β-gallium oxide(100) surface, 11.9 Å thick layer by PBE (remark: doubtful: it includes the strain energy of another functional's geometry) → surface energy 0.51 J/m2
LaNbO4 (lanthanum niobate) (I41/a), (001) face, 5.9 Å thick layer by rev-vdW-DF2 (remark: doubtful: it includes the strain energy of another functional's geometry) → surface energy 0.87 J/m2
WSiC2(11-20) surface (R3m), 6.2 Å thick layer by PBEsol (remark: doubtful: it includes the strain energy of another functional's geometry) → surface energy 2.21 J/m2
IrSbTe(100) surface (Pca21), 6.4 Å thick layer by PBEsol → surface energy 1.08 J/m2
ZrO2 (P42/nmc), (100) surface, 7.2 Å film by MACE-MPA-0+D3(BJ) (machine-learned potential) → surface energy 1.22 J/m2; vs experiment: ZrO2 (tetragonal, P42/nmc): mean surface energy = 0.9 J/m² (nanostructure, surface enthalpy, nanocrystalline samples, area from XRD crystallite size, oxide melt solution calorimetry)
ordered Sc0.5In0.5N(010) surface (Pmmn), 9.1 Å thick layer by LDA (remark: doubtful: it includes the strain energy of another functional's geometry) → surface energy 1.21 J/m2
CuZnS2(11-20) surface (P3m1), 7.5 Å thick layer by PBE → surface energy 0.39 J/m2
ZrTaSi4 (F222), (110) surface, 4.3 Å film by PBE (remark: doubtful: it includes the strain energy of another functional's geometry) → surface energy 1.81 J/m2
rock-salt ZrC (Fm-3m), (001) surface, 7.1 Å film by WC (remark: doubtful: it includes the strain energy of another functional's geometry) → surface energy 1.86 J/m2; vs experiment: ZrC (Fm-3m): mean surface energy = 0.9 J/m²
TiPtSi2(010) surface (Pmn21), 5.5 Å thick layer by r2SCAN (remark: doubtful: it includes the strain energy of another functional's geometry) → surface energy 1.72 J/m2
BiSi2NbO8(100) surface (I-4m2), 6.9 Å thick layer by MACE-MPA-0 (machine-learned potential) → surface energy 0.45 J/m2
Ge3C(11-20) surface (P-6m2), 9.1 Å thick layer by revPBE (remark: doubtful: it includes the strain energy of another functional's geometry) → surface energy -0.30 J/m2
TiCrH (Amm2), (010) surface, 4.8 Å film by PBE (remark: doubtful) → surface energy 2.00 J/m2
Al5InN6(010) surface (C2/m), 8.9 Å thick layer by r2SCAN (remark: doubtful: it includes the strain energy of another functional's geometry) → surface energy 3.48 J/m2
ordered In0.5Ga0.5Te(11-20) surface (R-3m), 6.3 Å thick layer by PBE (remark: doubtful: it includes the strain energy of another functional's geometry) → surface energy 0.24 J/m2
VNbO4(100) surface (P-421m), 9.4 Å thick layer by RPBE (remark: doubtful: it includes the strain energy of another functional's geometry) → surface energy 0.66 J/m2
ZrTiSi2 (Pmn21), (100) surface, 5.6 Å film by LDA (remark: doubtful: it includes the strain energy of another functional's geometry) → surface energy 2.16 J/m2
CaB6 (calcium hexaboride) (Pm-3m), (110) face, 11.7 Å thick layer by r2SCAN → surface energy 3.14 J/m2
Cs2PdI6(100) surface (I4/mmm), 8.9 Å thick layer by CHGNet 0.3.0+D3(BJ) (machine-learned potential) → surface energy 0.18 J/m2
wurtzite zinc oxide(10-10) surface, 8.5 Å thick layer by vdW-DF-cx (remark: doubtful: it includes the strain energy of another functional's geometry) → surface energy 1.08 J/m2
cubic lanthanum dihydride(111) surface, 9.7 Å thick layer by PBEsol → surface energy 0.70 J/m2
ordered W0.5Mo0.5N(11-20) surface (P3m1), 7.4 Å thick layer by SevenNet-l3i5 (machine-learned potential) → surface energy 1.35 J/m2
hexagonal zinc selenide(10-10) surface, 7.0 Å thick layer by LDA (remark: doubtful: it includes the strain energy of another functional's geometry) → surface energy 0.45 J/m2; vs experiment: ZnSe (F-43m): surface energy = 0.6 J/m² ((110) face, fracture energy, fracture experiments)
Cu2Zn(001) surface (Cmcm), 5.5 Å thick layer by PBEsol → surface energy 1.59 J/m2